First-principles data

amorphous InGaZnO4 of low density (4.75 g/cm³), In atom (bonded to 5 O; 3.73 Å from the defect) at interstitial H (charge -1; as H on metal; nearest metals Ga at 1.5 Å, In at 3.0 Å, Ga at 3.2 Å, Ga at 3.4 Å and Ga at 3.5 Å) by HSE06 on r2SCAN geometries (remark: such values missed their lab check, which had only other elements; a learned potential made the glass; usually not the lowest form at this charge) → quadrupole coupling constant C_Q of ¹¹⁵In 257 MHz